First-principles data

* orthorhombic La-Au compound La2Au (001) surface (Pnma), 9.4 Å thick: r²SCAN+SOC (remark: doubtful: it includes the strain energy of another functional's geometry) surface energy 0.82 J/m2
* monoclinic BaHfAs2 (barium hafnium arsenide) (C2/m): PBEsol density of states within about 0.4 eV of the Fermi level 0.215 states/eV per atom, shear modulus (Hill average) 40.12 GPa, Young's modulus (Hill average) 101.1 GPa, Poisson's ratio (Hill average) 0.260, longitudinal speed of sound in a polycrystal 4.043 km/s, transverse speed of sound in a polycrystal 2.303 km/s
* monoclinic Cu3AgIn4Te8 (copper silver indium telluride) (Cm): SevenNet-0 (machine-learned potential) bulk modulus 39 GPa
* orthorhombic OsCsNO3 (Pnma): HISS+SOC calculated smallest direct gap 5.088 eV